Calculated properties

## OH-terminated SiO₂(101) (α-cristobalite, single silanols, 4.9 OH nm⁻²), etch step (*O)SnF3 + HF(g) + H2O(g) → *OH + H2O(g) + SnF4(g) (HF breaking the last Sn-O back bond, with H2O as the proton's relay; once the site has reacted with 2 HF; Sn in place of the reacting Si atom; the site also has a dative bond to *OH), in-plane cell area of 1.63 nm²
r2SCAN+rVV10 results
remark: this method missed its lab check on barriers; a barrierless path may exist; a higher saddle may lie on the way; a lower adsorbed state, with the proton already passed, may exist; a proton is already shared or passed in the adsorbed state; the saddle covers only a later part of the step
intrinsic activation barrier (referenced to the adsorbed reactants): 1.03 eV

## silicon (100) surface in the 2×1 reconstruction with one hydrogen atom at each end of every dimer, etch step (*O)(*Si)(*SiH)SiH + HCl(g) → (*O)(*SiH)SiHCl + *SiH (HCl breaking the Si-Si back bond; O inserted in one of its back bonds), in-plane cell area of 1.18 nm²
RPBE//r2SCAN+rVV10 results
remark: r2SCAN+rVV10 missed its lab check on barriers
intrinsic activation barrier (referenced to the adsorbed reactants): 1.50 eV
energy of the transition state with respect to the infinitely separated reactants: 1.69 eV
ΔE‡_rev: 2.12 eV
Ea,overall (largest value of later-state energy minus earlier-state energy): 1.69 eV